LDA run on wurtzite Al0.67Sc0.33N with Be on 8.33% of the cation sites and O on 8.33% of the anion sites, stress-free, one quasi-random Al28Sc16Be4N44O4 cell, single domain (remark: the same calculation in r2SCAN+rVV10 missed its lab check; uncertain, as one strain is very soft) finished: piezoelectric constant d31 = -9.7 pm/V, piezoelectric constant d15 = 3.1 pm/V
HSE06 run on AlN (wurtzite), Ca content 33.3% and Ta content 16.7% of cation sites, zero pressure, one Al24Ca16Ta8N48 SQS, single-domain state (remark: the same calculation in r2SCAN+rVV10 missed its lab check; uncertain, as one strain is very soft) finished: piezoelectric constant d31 = -10.8 pm/V, piezoelectric constant d15 = -3.9 pm/V
r²SCAN+rVV10 run on polar orthorhombic (Pca2_1) Hf0.5Zr0.5O2, Gd on 12.5% of cation sites, Ce on 6.25% of cation sites, compensating O vacancies on 3.12% of O sites, fully relaxed (zero stress), one Hf13Zr13Gd4Ce2O62 SQS realization, single ferroelectric domain, Voigt axes 1 ∥ long lattice vector and 3 ∥ P counted from fluorite (remark: not checked against measurements; the polar phase is strongly distorted; a more distorted form of the stress-free polar phase is lower) finished: piezoelectric constant d31 = 10.2 pm/V, piezoelectric constant d32 = -0.6 pm/V, piezoelectric constant d15 = 1.7 pm/V, piezoelectric constant d24 = 17.9 pm/V
r2SCAN run on polar orthorhombic (Pca21) ZrO2 with La on 12.5% of the cation sites, Ti on 6.25% of the cation sites and compensating vacancies on 3.12% of the O sites, stress-free, one quasi-random Zr26La4Ti2O62 cell, single domain, axis 1 the long one and 3 along the polarization as counted from fluorite (remark: not checked against measurements; the polar phase is strongly distorted) finished: piezoelectric constant d31 = 8.4 pm/V, piezoelectric constant d32 = -6.3 pm/V, piezoelectric constant d15 = 10.8 pm/V, piezoelectric constant d24 = 49.0 pm/V
r2SCAN run on Pca2_1 ZrO2:Mo with 12.5% Mo and 6.25% charge-compensating vacancies, both on the cation sublattice, fully relaxed (zero stress), one Zr26Mo4O64 SQS realization, single ferroelectric domain, Voigt axes 1 ∥ long lattice vector and 3 ∥ P counted from fluorite (remark: not checked against measurements; uncertain, as one strain is very soft) finished: piezoelectric constant d31 = -9.2 pm/V, piezoelectric constant d32 = -3.2 pm/V, piezoelectric constant d15 = -13.0 pm/V, piezoelectric constant d24 = 12.7 pm/V
PBEsol run on polar orthorhombic (Pca21) Hf0.5Zr0.5O2 with Lu on 12.5% of the cation sites and compensating vacancies on 3.12% of the O sites, stress-free, one quasi-random Hf14Zr14Lu4O62 cell, single domain, axis 1 the long one and 3 along the polarization as counted from fluorite (remark: not checked against measurements) finished: piezoelectric constant d31 = 3.1 pm/V, piezoelectric constant d32 = -3.5 pm/V, piezoelectric constant d15 = 4.3 pm/V, piezoelectric constant d24 = 11.6 pm/V
r²SCAN+rVV10 run on C-doped polar orthorhombic Hf0.5Zr0.5O2 (Pca2₁) with C on 12.5% of cation sites, fully relaxed (zero stress), one Hf14Zr14C4O64 SQS realization, single ferroelectric domain, Voigt axes 1 ∥ long lattice vector and 3 ∥ P counted from fluorite (remark: not checked against measurements; uncertain, as one strain is very soft) finished: piezoelectric constant d31 = 1.6 pm/V, piezoelectric constant d32 = -4.3 pm/V, piezoelectric constant d15 = -1.2 pm/V, piezoelectric constant d24 = 9.5 pm/V
PBEsol run on wz-ZnO with Sc and compensating vacancies on 4.17% and 2.08% of the cation lattice sites, respectively, zero pressure, one Zn45Sc2O48 SQS, single-domain state (remark: the same calculation in r2SCAN+rVV10 missed its lab check) finished: piezoelectric constant d31 = -8.7 pm/V, piezoelectric constant d15 = -13.3 pm/V